r2SCAN meta-GGA gives SnCuPr (P63/mmc, No. 194) a shear modulus G of 46.4 GPa, a Young's modulus of 115 GPa, a Poisson's ratio σ of 0.24, a crystallographic density Dx of 7.40 g/cm³, a B of 71.3 GPa and a universal anisotropy of 0.36.
r2SCAN+rVV10 predicts that ordered Cs1.5K0.5AgAs (Pm, No. 6) has a mh* at 11° from [10−1] of 1.5 mₑ, a mh* at 7° from [101] of 3.0 mₑ and a hole mass along the b-axis of 4.0 mₑ.
r2SCAN meta-GGA gives Mn3Pt12Si (P4/mmm) a theoretical band gap with SOC of 0.00 eV.
HSE06 hybrid DFT gives Ba2GaNbO6 (Fm-3m) a theoretical energy band gap of 4.8 eV.